CaPd₂PtB (No. 99) / DFT-r2SCAN / Ca 3d partial density of states at the Fermi level per eV per Ca atom 0.13 / Pd 4d partial density of states at the Fermi level per eV per Pd atom 0.15 / Pt 5d partial density of states at the Fermi level per eV per Pt atom 0.20 / B 2p partial density of states at the Fermi level per eV per B atom 0.32
Ni₆RhGe (No. 12) / DFT-r2SCAN / Ni 3d partial density of states at the Fermi level per eV per Ni atom 1.13 / Rh 4d partial density of states at the Fermi level per eV per Rh atom 0.87 / Ge 4s partial density of states at the Fermi level per eV per Ge atom 0.057 / Ge 4p partial density of states at the Fermi level per eV per Ge atom 0.25
TbPuPBr₂ (No. 156) / r²SCAN+rVV10 / Tb 5d partial density of states at the Fermi level per eV per Tb atom 0.37 / Pu 6d partial density of states at the Fermi level per eV per Pu atom 0.26 / Pu 5f partial density of states at the Fermi level per eV per Pu atom 0.92 / P 3p partial density of states at the Fermi level per eV per P atom 0.020 / Br 4p partial density of states at the Fermi level per eV per Br atom 0.025
Mg₄Pd₃ (No. 148) / DFT-r2SCAN / Pd 4d partial density of states at the Fermi level per eV per Pd atom 0.14